Calculated properties

hexagonal Sn6Co6Ti (P6/mmm) was studied in r2SCAN, where its incompressibility equals 131 GPa.
Ca2CoRhN2 (Pmmm) was studied in r2SCAN, where its normalized volume derivative of the magnetic moment, (V/M)(dM/dV) equals 0.39 and its incompressibility K equals 97.7 GPa.
Within r2SCAN, Y4GaPS2 (P2/m) is found to have an incompressibility of 80 GPa.
Within r2SCAN, hexagonal Ni7Ge4 (P-6m2) is found to have an interband contribution to ε2 at 0.5 eV of 39, an interband contribution to ε2 at 0.75 eV of 32, an interband contribution to ε2 at 1 eV of 19, an interband contribution to ε2 at 1.25 eV of 29, an interband contribution to ε2 at 1.5 eV of 20 and an interband contribution to ε2 at 2 eV of 12.
C12H11IO4 (P-1) was studied in r²SCAN+rVV10, where its elastic stiffness constant C45 equals -1.4 GPa, its elastic stiffness constant C46 equals 0.2 GPa and its elastic stiffness constant C56 equals -0.4 GPa.
Within r2SCAN, orthorhombic InMgErS4 (Imma) is found to have a hole effective mass along b of 0.83 m₀, an effective mass of holes in the c direction of 1.1 m₀ and an effective mass of holes in the a direction of 1.4 m₀.
monoclinic Sr(H2PO2)2 (strontium hypophosphite) (C2/c) was studied in r2SCAN, where its r2SCAN-calculated gap in the absence of spin-orbit effects equals 6.03 eV.
AgCu3O2 (R-3m) was studied in r2SCAN, where its rigidity modulus equals 9.4 GPa, its Young's modulus equals 27.2 GPa, its Poisson's ratio σ equals 0.45, its mass density equals 6.48 g/cm³, its incompressibility K equals 84.5 GPa and its universal elastic anisotropy (AU) equals 1.7.